Calculated properties

- iridium (Ir) (#225), fluorine interstitial at an intrinsic-type stacking fault with (111) fault plane: DFT-r2SCAN net atomic charge of F from Bader analysis, lowest-energy site in the fault -0.66 e, nearest-neighbor distance of F at the most stable fault site 2.015 angstrom, fluorine Bader net charge away from the fault (bulk-like site) -0.66 e, d_NN(F) far from the fault 2.008 angstrom, relaxation volume at a bulk-like site far from the fault plane 14.3 Å^3
- Si(100)-(2×1), with one F on each dimer atom, surface F atom (bonded to Hf of the adsorbate; 0.2 Å below the adsorbate-free surface's top heavy atom) beside reacted HfCl4 (split into Cl3FHf (with F from the slab, on F) and Cl (on Si)), coverage 0.85 per nm²: r2SCAN on r2SCAN+rVV10 geometries (remark: other products may be lower) atoms-in-molecules (AIM) charge on F in the ground state -0.71 e, final-state partial charge on F from Bader analysis, including the charge of the core hole 0.01 e
- MIM structure with a monoclinic HfO2(010) dielectric, TiN(001) electrodes and 3.7 × 10¹⁴ cm⁻² of excess O, added F atom (bonded to 5 Ti at 2.25 to 2.35 Å; in the electrode's outer plane) at F on N's site (in the electrode's outer plane) in a stack: DFT-r2SCAN (remark: one small model of the interface) fluorine net charge from Bader partitioning of the ground-state density -0.87 e
- amorphous Al2O3 with 7.2 F per nm², surface F atom (bonded to Al; 0.3 Å above the adsorbate-free surface's top heavy atom) beside intact adsorbed EtSH, coverage 0.90 per nm²: r2SCAN on r2SCAN+rVV10 geometries (remark: one small patch, and a learned potential made the glass; the surface is metastable, as it has a lower form; a bond of the surface opens) atoms-in-molecules (AIM) charge on F in the ground state -0.86 e, final-state partial charge on F from Bader analysis, including the charge of the core hole -0.01 e
- silylated SiO2 (α-cristobalite, (101) face) with 2.4 –OSi(CH₃)₃ and 2.4 residual OH per nm², F atom (in C2HF3O2; bonded to C; one of 3 alike) of reacted CF3COOH (turned into C3H4F3O2 (with CH3 from the slab, on Si)), θ = 0.61 nm⁻²: r2SCAN on r2SCAN+rVV10 geometries (remark: one of several forms of this termination; other products may be lower) atoms-in-molecules (AIM) charge on F in the ground state -0.67 e, final-state partial charge on F from Bader analysis, including the charge of the core hole 0.07 e, gain in QTAIM electron population of the adsorbate due to the core hole (exaggerates the charge transfer) 0.13, spread of initial-state F 1s binding-energy shifts over like sites (maximum minus minimum) 0.08 eV
- pristine p(2×2)-reconstructed Ge(100) with buckled dimers, F atom (in F2N; bonded to N; one of 2 alike) of reacted NF3 (split into F2N (on Ge) and F (on Ge)), θ = 0.78 nm⁻²: r2SCAN on r2SCAN+rVV10 geometries (remark: other products may be lower) atoms-in-molecules (AIM) charge on F in the ground state -0.39 e
- gaseous iodine pentafluoride (IF5), F atom (bonded to I; F-I 1.89 Å; one of 4 alike), isolated, in vacuum: r2SCAN on r2SCAN+rVV10 geometries atoms-in-molecules (AIM) charge on F in the ground state -0.62 e, final-state partial charge on F from Bader analysis, including the charge of the core hole 0.05 e
- bare Rh(111), F atom (bonded to 3 Rh of the surface) of the adsorbed product of the step MoF6 → MoF5* + F*, coverage 1.01 per nm²: r2SCAN on r2SCAN+rVV10 geometries (remark: the product may have lower forms) atoms-in-molecules (AIM) charge on F in the ground state -0.62 e, final-state partial charge on F from Bader analysis, including the charge of the core hole -0.04 e, gain in QTAIM electron population of the adsorbate due to the core hole (exaggerates the charge transfer) 0.47
- aluminum (Al) (#225), F–vacancy complex, F coordinated by 3 Al: DFT-r2SCAN QTAIM atomic charge q(F) -1.04 e, volume of the F atom's Bader basin 11.8 Å^3
- NiSi (Pnma), F trapped at a vacancy of Si, F next to 3 Ni: DFT-r2SCAN QTAIM atomic charge q(F) -0.74 e, volume of the F atom's Bader basin 9.9 Å^3
- fluorinated (-111) face of monoclinic-phase HfO2 carrying 18.3 fluorine atoms per square nanometer, surface F atom (bonded to Hf; 0.5 Å below the adsorbate-free surface's top heavy atom) beside intact adsorbed HCOOH, θ = 0.76 nm⁻²: r2SCAN on r2SCAN+rVV10 geometries (remark: the surface is metastable, as it has a lower form; a bond of the surface opens) atoms-in-molecules (AIM) charge on F in the ground state -0.68 e, final-state partial charge on F from Bader analysis, including the charge of the core hole 0.05 e
- 4H-silicon carbide, C_Si-F_C, 4H polytype, charge +3, on the Si site with 4 C at 1.88 to 1.89 Å and the C site with 4 Si at 1.88 to 1.90 Å, atom: F with 3 Si at 1.93 to 2.30 Å, part of the defect: DFT-r2SCAN QTAIM atomic charge of F in the ground state -0.92 e
- amorphous Si3N4 slab terminated by NH2 (4.3 nm⁻²) and NH (4.3 nm⁻²), F atom (in C2F3O2; bonded to C; one of 3 alike) of reacted CF3COOH (split into C2F3O2 (on Si) and H (on N)), θ = 0.86 nm⁻²: r2SCAN on r2SCAN+rVV10 geometries (remark: one small patch, and a learned potential made the glass; the surface is metastable, as it has a lower form; other products may be lower) atoms-in-molecules (AIM) charge on F in the ground state -0.65 e, final-state partial charge on F from Bader analysis, including the charge of the core hole 0.08 e, gain in QTAIM electron population of the adsorbate due to the core hole (exaggerates the charge transfer) 0.08
- clean Cu(111), F atom (bonded to Hf; one of 2 alike) of intact adsorbed HfF4, θ = 1.14 nm⁻²: r2SCAN on r2SCAN+rVV10 geometries atoms-in-molecules (AIM) charge on F in the ground state -0.67 e, final-state partial charge on F from Bader analysis, including the charge of the core hole 0.03 e, gain in QTAIM electron population of the adsorbate due to the core hole (exaggerates the charge transfer) 0.54
- AlN(0001), with three F for every four top Al atoms, surface F atom (bonded to Al; level with the adsorbate-free surface's top heavy atom; one of 3 alike) beside intact adsorbed HfCl4, coverage 1.00 per nm²: r2SCAN on r2SCAN+rVV10 geometries (remark: the slab has an unscreened polarization field; a bond of the surface opens) atoms-in-molecules (AIM) charge on F in the ground state -0.85 e, final-state partial charge on F from Bader analysis, including the charge of the core hole -0.01 e, spread of initial-state F 1s binding-energy shifts over like sites (maximum minus minimum) 0.20 eV
- bare NiAl(110) surface, F atom (in F5W; bonded to W; one of 2 alike) of reacted WF6 (split into F5W (on Al and Ni) and F (on Al)), θ = 1.08 nm⁻²: r2SCAN on r2SCAN+rVV10 geometries (remark: other products may be lower) atoms-in-molecules (AIM) charge on F in the ground state -0.59 e, final-state partial charge on F from Bader analysis, including the charge of the core hole 0.02 e, gain in QTAIM electron population of the adsorbate due to the core hole (exaggerates the charge transfer) 0.83, spread of initial-state F 1s binding-energy shifts over like sites (maximum minus minimum) 0.22 eV
- MgO (Fm-3m), F on O's site next to a vacancy of Mg, charge -1, atom: F with 5 Mg at 2.06 to 2.18 Å, part of the defect: DFT-r2SCAN QTAIM atomic charge of F in the ground state -0.92 e
- Mo(110), with half a layer of O in threefold hollows (2×1), F atom (bonded to 2 Mo of the surface; F-surface Mo 2.09 to 2.12 Å; one of 2 alike) of reacted NF3 (split into N (on Mo) and 3 × F (on Mo)), coverage 0.89 per nm²: r2SCAN on r2SCAN+rVV10 geometries (remark: other products may be lower) atoms-in-molecules (AIM) charge on F in the ground state -0.68 e, final-state partial charge on F from Bader analysis, including the charge of the core hole -0.04 e, gain in QTAIM electron population of the adsorbate due to the core hole (exaggerates the charge transfer) 0.39
- bare Co(0001), F atom (in F5Mo; bonded to Mo, and to 2 Co of the surface; one of 2 alike) of the adsorbed product of the step MoF6 → MoF5* + F*, coverage 1.19 per nm²: r2SCAN on r2SCAN+rVV10 geometries (remark: the product may have lower forms) atoms-in-molecules (AIM) charge on F in the ground state -0.71 e, final-state partial charge on F from Bader analysis, including the charge of the core hole -0.06 e, gain in QTAIM electron population of the adsorbate due to the core hole (exaggerates the charge transfer) 0.56
- clean Ru(0001), F atom (bonded to Ta; F-Ta 1.87 Å) of intact adsorbed TaF5, θ = 0.99 nm⁻²: r2SCAN on r2SCAN+rVV10 geometries atoms-in-molecules (AIM) charge on F in the ground state -0.65 e, final-state partial charge on F from Bader analysis, including the charge of the core hole 0.02 e, gain in QTAIM electron population of the adsorbate due to the core hole (exaggerates the charge transfer) 0.61
- bare RuAl(110) surface, F atom (bonded to Al of the surface) of reacted SF4 (split into FS (on Ru), F (on Al) and 2 × F (on Al and Ru)), θ = 1.00 nm⁻²: r2SCAN on r2SCAN+rVV10 geometries (remark: other products may be lower) atoms-in-molecules (AIM) charge on F in the ground state -0.83 e, final-state partial charge on F from Bader analysis, including the charge of the core hole -0.11 e, gain in QTAIM electron population of the adsorbate due to the core hole (exaggerates the charge transfer) 0.36
- pristine C54 TiSi2(001), F atom (bonded to B) of intact adsorbed BF3, θ = 0.64 nm⁻²: r2SCAN on r2SCAN+rVV10 geometries (remark: the thin slab distorts; the surface is metastable, as it has a lower form) atoms-in-molecules (AIM) charge on F in the ground state -0.84 e, final-state partial charge on F from Bader analysis, including the charge of the core hole -0.03 e, gain in QTAIM electron population of the adsorbate due to the core hole (exaggerates the charge transfer) 0.49
- bare TiN(100) surface, F atom (bonded to N; one of 3 alike) of intact adsorbed NF3, θ = 0.86 nm⁻²: r2SCAN on r2SCAN+rVV10 geometries (remark: at best metastable, as a reacted form is lower) atoms-in-molecules (AIM) charge on F in the ground state -0.30 e, final-state partial charge on F from Bader analysis, including the charge of the core hole 0.09 e, gain in QTAIM electron population of the adsorbate due to the core hole (exaggerates the charge transfer) 0.99
- bare monoclinic ZrO2(-111), F atom (in C4F4; bonded to C; F-C 1.35 Å; one of 2 alike) of reacted hexafluorobutadiene (split into C4F4 (on O and Zr) and 2 × F (on Zr)), coverage 0.75 per nm²: r2SCAN on r2SCAN+rVV10 geometries (remark: other products may be lower) atoms-in-molecules (AIM) charge on F in the ground state -0.65 e, final-state partial charge on F from Bader analysis, including the charge of the core hole 0.06 e, gain in QTAIM electron population of the adsorbate due to the core hole (exaggerates the charge transfer) 0.31, spread of initial-state F 1s binding-energy shifts over like sites (maximum minus minimum) 0.32 eV
- IGZO (InGaZnO4) (#10), Hf_In-F_i, Ga and Zn ordered in rows, charge 0, on the In site with 6 O at 2.17 to 2.23 Å, atom: F with 1 Hf at 2.20 Å, 7 O at 2.27 to 2.69 Å, 2 Zn at 2.29 Å, 1 Ga at 2.32 Å and 2 In at 2.54 to 2.55 Å, part of the defect: DFT-r2SCAN QTAIM atomic charge of F in the ground state -0.81 e
- gaseous hexafluoroacetylacetone (enol) (Hhfac), F atom (bonded to C; F-C 1.35 Å; one of 3 alike), isolated, in vacuum: r2SCAN on r2SCAN+rVV10 geometries atoms-in-molecules (AIM) charge on F in the ground state -0.65 e, final-state partial charge on F from Bader analysis, including the charge of the core hole 0.08 e
- fluorite calcium fluoride, O_F-O_F, charge 0, atom: F with 4 Ca at 2.30 to 2.46 Å, 3.1 Å from the defect: DFT-r2SCAN QTAIM atomic charge of F in the ground state -0.85 e, change in F Bader charge relative to the perfect crystal 0.00 e